{"compound": "orthorhombic ordered TiPtGe₀.₅Si₀.₅", "space_group": "Pmn2₁, No. 31", "system": "Ga-for-Si substitution, 1 in 4", "method": "DFT-PBEsol", "DOS within ~0.4 eV of EF [states/eV per atom]": 0.520}
{"compound": "trigonal ordered Ge₀.₈₇₅Sn₀.₁₂₅", "space_group": "P3m1, No. 156", "system": "As-for-Ge substitution (site 6 of 7), 1 in 28", "method": "DFT-PBE", "energy of substitution [eV]": 0.25}
{"compound": "monoclinic ordered Hf₁.₅Ti₁.₅CN₂", "space_group": "Cm, No. 8", "system": "Pb-for-Ti substitution (next to 1 C and 5 N), 1 in 9", "method": "DFT-r2SCAN", "energy of substitution [eV]": 7.64}
{"compound": "orthorhombic Ta₂NbWMo₂", "space_group": "Cmm2, No. 35", "method": "r2SCAN+D3(BJ)", "DOS within ~0.2 eV of EF [states/eV per atom]": 0.655}
{"compound": "(001)-oriented tetragonal Zr₂N surface", "space_group": "P4₂/mnm, No. 136", "system": "6.6 Å film", "method": "DFT (LDA)", "remark": "doubtful: it includes the strain energy of another functional's geometry", "surface energy γ [J/m^2]": 2.69}
{"compound": "monoclinic TaNbO₅", "space_group": "Pm, No. 6", "system": "N-for-O substitution (next to 2 Ta), 1 in 20", "method": "r2SCAN+D3(BJ)-ATM", "total spin magnetic moment of the cell [μB]": 1, "maximum spin magnetic moment on a single atom [μB]": 0.628}
{"compound": "trigonal ordered WS₁.₅Se₀.₅", "space_group": "P-3m1, No. 164", "system": "neutral vacancy on the Se sublattice, 36-atom cell", "method": "PBE0@PBE", "theoretical widest gap in the density of states around EF [eV]": 1.538, "theoretical occupied-unoccupied gap [eV]": 1.538}
{"compound": "orthorhombic Be₃La₂As₂P₂", "space_group": "Amm2, No. 38", "method": "DFT-PBE", "mean separation ⟨d⟩ between arsenic and its 2 closest neighbors [Å]": 2.204}